First-principles data

r²SCAN predicts that the (11-20) face of IrAl3 (P6_3/mmc, hexagonal) (structure type: Na3As, slab: 17.1 Å, cell: 1×1 (relaxed), plane spacing at cut: 2.13 Å, termination: Ir + Al on both sides, site: Al, depth below outermost atom: 0.05 Å) has an outward relaxation relative to the bulk-terminated position of 0.10 Å, a displacement parallel to the surface from the ideal bulk site of 0.05 Å, a net Bader charge of 1.30 e and a shortest aluminum-iridium distance of 2.573 Å.
r²SCAN predicts that the (100) surface of ZrO2 (P42/nmc) (tetragonal structure, 18.0 Å slab, relaxed in the 1×1 cell, cut between atomic planes 1.80 Å apart, with Zr and O outermost on both sides, for the O atom 0.06 Å below the outermost atom) (remark: may depend on the slab's thickness) has an outward relaxation relative to the bulk-terminated position of 0.11 Å, a displacement parallel to the surface from the ideal bulk site of 1.02 Å, a net Bader charge of -1.32 e and a shortest oxygen-zirconium distance of 2.032 Å.
r²SCAN predicts that the (0001) face of hafnium metal (Hf) (P6_3/mmc, hexagonal) (20.1 Å thick slab, relaxed (1×1) surface cell, cleaved between planes 2.52 Å apart, topmost Hf atom) (remark: r2SCAN probably overstates the clean faces' magnetism) has an outward relaxation relative to the bulk-terminated position of -0.08 Å, a displacement parallel to the surface from the ideal bulk site of 0.00 Å, a net Bader charge of -0.15 e, a minimum Hf-Hf distance of 3.009 Å and a magnetic moment on the atom of 0.43 μB.
PBEsol predicts that the step running along the [010] direction on the (100) facet of nickel (Ni) (Fm-3m, cubic) (vicinal (301), 5.2 Å terraces, step height 1 ML, no reconstruction, Ni site with CN = 9 for r_cut = 2.94 Å) has an outward displacement from the bulk position normal to the vicinal surface of 0.01 Å, an average relative bond-length change Δd/d_bulk of -0.4 %, a centroid of the occupied d-projected DOS with respect to EF of -1.80 eV and a magnetic moment on the atom of 0.70 μB.
PBEsol predicts that a kink in a ledge lying along [011] on the (100) surface plane of aluminium (Al) (Fm-3m, cubic) (kinked (11 -2 1) surface without reconstruction, kink separation 8.5 Å, terraces of width 10.4 Å, 11-coordinate aluminum atom counting bonds up to 3.41 Å) has an outward displacement from the bulk position normal to the vicinal surface of 0.03 Å and an average relative bond-length change Δd/d_bulk of 0.1 %.
r²SCAN gives the (1 0 0) face of calcium difluoride (CaF2) (Fm-3m, cubic) (fluorite-type structure, 16.3 Å slab, relaxed in the 1×1 cell, a cut that shares one atomic plane's atoms between the two sides, with F outermost on both sides, for the F atom 2.25 Å below the outermost atom) (remark: may depend on the slab's thickness) an outward relaxation relative to the bulk-terminated position of 0.21 Å, a displacement parallel to the surface from the ideal bulk site of 0.00 Å, a net Bader charge of -0.84 e and a shortest fluorine-calcium distance of 2.254 Å.
r²SCAN gives the (1 1 0) face of cerium(IV) oxide (CeO2) (Fm-3m, cubic) (fluorite, relaxed 1×1 slab, thickness 15.4 Å, interlayer spacing at the cut 1.92 Å, mixed Ce–O termination on both faces, Ce at a depth of 1.79 Å from the outermost atom) (remark: may depend on the slab's thickness) an outward relaxation relative to the bulk-terminated position of 0.09 Å, a displacement parallel to the surface from the ideal bulk site of 0.00 Å, a net Bader charge of 2.39 e and a shortest cerium-oxygen distance of 2.293 Å.
r²SCAN gives the (0 0 1) face of titanium monosilicide (TiSi) (Pnma, orthorhombic) (FeB type, b < c < a, 20.0 Å slab relaxed in a 1×1 surface cell, cleaved between planes 1.28 Å apart, Ti-terminated on both sides, Ti atom 1.19 Å beneath the outermost atom) an outward relaxation relative to the bulk-terminated position of -0.04 Å, a displacement parallel to the surface from the ideal bulk site of 0.02 Å, a net Bader charge of 1.23 e and a shortest titanium-silicon distance of 2.54 Å.
PBEsol gives a kink in a ledge lying along [1-11] on the (110) surface plane of wolfram (W) (Im-3m, cubic) (kinked (11 7 -2) surface without reconstruction, kink separation 7.3 Å, terraces of width 8.7 Å, 11-coordinate tungsten atom counting bonds up to 3.28 Å) an outward displacement from the bulk position normal to the vicinal surface of -0.01 Å, an average relative bond-length change Δd/d_bulk of -0.5 % and a centroid of the occupied d-projected DOS with respect to EF of -2.40 eV.
r²SCAN gives the (1 1 1) face of cadmium(II) sulfide (CdS) (F-43m, cubic) (S termination, Cd site 0.75 Å deeper than the outermost atom, 20.4 Å slab with Cd-terminated back face, cleaved at a 2.54 Å interplanar gap, geometry optimized with 1×1 periodicity) (remark: may depend on the slab's thickness) an outward relaxation relative to the bulk-terminated position of 0.06 Å, a displacement parallel to the surface from the ideal bulk site of 0.01 Å, a net Bader charge of 0.92 e and a shortest cadmium-sulfur distance of 2.514 Å.
PBEsol predicts that the A step (close-packed, with a square microfacet) on the (111) surface of Pt (Fm-3m) (unreconstructed, one layer high, from the vicinal (112) surface with terraces 6.4 Å wide, for the Pt atom with 10 neighbours within 3.32 Å) has an outward displacement from the bulk position normal to the vicinal surface of 0.16 Å, an average relative bond-length change Δd/d_bulk of 0.5 % and a centroid of the occupied d-projected DOS with respect to EF of -2.92 eV.
r²SCAN predicts that the (0001) face of pentatitanium trisilicide (Ti5Si3) (P6_3/mcm, hexagonal) (Mn5Si3-type structure, 15.3 Å slab, relaxed in the 1×1 cell, cut between atomic planes 1.28 Å apart, with Ti outermost on one side and Ti and Si on the other, on the side cut with Ti outermost, for the Ti atom 1.42 Å below the outermost atom) (remark: r2SCAN probably overstates the clean faces' magnetism) has an outward relaxation relative to the bulk-terminated position of -0.14 Å, a displacement parallel to the surface from the ideal bulk site of 0.01 Å, a net Bader charge of 1.02 e, a shortest titanium-silicon distance of 2.565 Å and a magnetic moment on the atom of 0.61 μB.
r²SCAN predicts that the (10-10) face of Pd2Al3 (P-3m1, trigonal) (Strukturbericht D5_13, 18.2 Å thick slab relaxed in a 1×1 lateral cell, cleavage across a 1.22 Å interplanar gap leaving Al on one surface and Pd plus Al on the other, Pd-and-Al surface, Al atom 2.30 Å below the surface atom) has an outward relaxation relative to the bulk-terminated position of -0.04 Å, a displacement parallel to the surface from the ideal bulk site of 0.04 Å, a net Bader charge of 1.85 e and a shortest aluminum-palladium distance of 2.43 Å.
r²SCAN predicts that the (0001) face of chromium disilicide (CrSi2) (P6_222, hexagonal) (C40 structure, 18.9 Å thick slab, relaxed (1×1) surface cell, cleaved at an interlayer spacing of 2.10 Å, mixed Cr–Si termination on both surfaces, Si atom 2.18 Å below the topmost atom) has an outward relaxation relative to the bulk-terminated position of 0.00 Å, a displacement parallel to the surface from the ideal bulk site of 0.02 Å, a net Bader charge of -0.20 e, a shortest silicon-chromium distance of 2.401 Å and a magnetic moment on the atom of 0.03 μB.
r²SCAN gives the (0 1 0) face of gallia (Ga2O3) (C2/m, monoclinic) (β-gallia-type structure, axes b < c < a, β = 104°, 13.7 Å slab, relaxed in the 1×1 cell, a cut that shares one atomic plane's atoms between the two sides, with Ga and O outermost on both sides, for the Ga atom 0.60 Å below the outermost atom) (remark: a lower structure may be missing; may depend on the slab's thickness; the clean faces are a reconstruction, which may need heat to form) an outward relaxation relative to the bulk-terminated position of -0.44 Å, a displacement parallel to the surface from the ideal bulk site of 1.39 Å, a net Bader charge of 1.92 e and a shortest gallium-oxygen distance of 1.82 Å.
r²SCAN gives the (10-10) face of cadmium metal (Cd) (P6_3/mmc, hexagonal) (15.4 Å thick slab, relaxed (1×1) surface cell, cleaved between planes 1.71 Å apart, topmost Cd atom) (remark: may depend on the slab's thickness) an outward relaxation relative to the bulk-terminated position of 0.01 Å, a displacement parallel to the surface from the ideal bulk site of 0.00 Å, a net Bader charge of 0.02 e and a minimum Cd-Cd distance of 2.96 Å.
r²SCAN gives the (2 1 1) face of iron monoaluminide (FeAl) (Pm-3m, cubic) (16.2 Å slab, relaxed in the 1×1 cell, a cut that shares one atomic plane's atoms between the two sides, with Al outermost on one side and Fe on the other, on the side cut with Fe outermost, for the Al atom 0.56 Å below the outermost atom) (remark: a lower, probably false magnetic state was set aside) an outward relaxation relative to the bulk-terminated position of 0.14 Å, a displacement parallel to the surface from the ideal bulk site of 0.13 Å, a net Bader charge of 1.50 e and a shortest aluminum-iron distance of 2.444 Å.
r²SCAN gives the (01-12) face of tungsten monocarbide (WC) (P-6m2, hexagonal) (structure type: WC, slab: 16.1 Å, cell: 1×1 (relaxed), plane spacing at cut: 0.41 Å, terminations: C and W (opposite sides), face: C-terminated, site: W, depth below outermost atom: 1.15 Å) (remark: r2SCAN probably overstates the clean faces' magnetism) an outward relaxation relative to the bulk-terminated position of 0.22 Å, a displacement parallel to the surface from the ideal bulk site of 0.04 Å, a net Bader charge of 1.75 e, a shortest tungsten-carbon distance of 2.169 Å and a magnetic moment on the atom of 0.02 μB.
r²SCAN gives the (01-11) face of aluminium oxide (Al2O3) (R-3c, rhombohedral) (corundum-type structure, 11.8 Å slab, relaxed in the 1×1 cell, a corrugated cut whose sides interlock by 0.44 Å, with O outermost on both sides, for the Al atom 0.41 Å below the outermost atom) (remark: may depend on the slab's thickness) an outward relaxation relative to the bulk-terminated position of -0.30 Å, a displacement parallel to the surface from the ideal bulk site of 0.27 Å, a net Bader charge of 2.47 e and a shortest aluminum-oxygen distance of 1.724 Å.
r²SCAN predicts that the (0 0 1) face of Rh2Si (Pnma, orthorhombic) (Co2Si-type structure (b < a < c), 22.1 Å slab relaxed in a 1×1 cell, cleaved between atomic planes 0.80 Å apart, Rh-terminated on both sides, Si atom 2.00 Å below the outermost atom) (remark: r2SCAN probably overstates the clean faces' magnetism) has an outward relaxation relative to the bulk-terminated position of 0.06 Å, a displacement parallel to the surface from the ideal bulk site of 0.00 Å, a net Bader charge of 1.22 e and a shortest silicon-rhodium distance of 2.342 Å.
r²SCAN predicts that the (11-20) face of yttrium (Y) (P6_3/mmc, hexagonal) (surface relaxed with 1×1 periodicity, 16.6 Å slab terminated at a 1.84 Å interplanar gap, Y lying 1.80 Å inward of the highest surface atom) (remark: a lower, probably false magnetic state was set aside) has an outward relaxation relative to the bulk-terminated position of -0.05 Å, a displacement parallel to the surface from the ideal bulk site of 0.06 Å and a minimum Y-Y distance of 3.489 Å.
r²SCAN predicts that the (0 1 0) face of disilicon dinitride oxide (Si2N2O) (Cmc2_1, orthorhombic) (sinoite structure, axes c < b < a, 16.5 Å slab, relaxed in the 1×1 cell, cut between atomic planes 1.37 Å apart, with N outermost on both sides, for the outermost O atom) has an outward relaxation relative to the bulk-terminated position of 0.50 Å, a displacement parallel to the surface from the ideal bulk site of 0.14 Å, a net Bader charge of -1.63 e and a shortest oxygen-silicon distance of 1.622 Å.
r²SCAN gives the (1 1 1) face of CuPd (Pm-3m, cubic) (asymmetric 15.5 Å slab cleaved across an interlayer gap of 0.86 Å to expose copper and palladium faces, positions optimized in the 1×1 cell, palladium face, Pd atom nearest the vacuum) an outward relaxation relative to the bulk-terminated position of -0.13 Å, a displacement parallel to the surface from the ideal bulk site of 0.00 Å, a net Bader charge of -0.17 e and a shortest palladium-copper distance of 2.48 Å.
r²SCAN predicts that the (0001) surface of V2AlC (P63/mmc) (MAX-phase structure, 26.2 Å slab, relaxed in the 1×1 cell, cut between atomic planes 2.15 Å apart, with V outermost on one side and Al on the other, on the side cut with Al outermost, for the outermost Al atom) (remark: r2SCAN probably overstates the clean faces' magnetism) has an outward relaxation relative to the bulk-terminated position of 0.00 Å, a displacement parallel to the surface from the ideal bulk site of 0.00 Å, a net Bader charge of -0.16 e, a shortest aluminum-vanadium distance of 2.722 Å and a magnetic moment on the atom of 0.00 μB.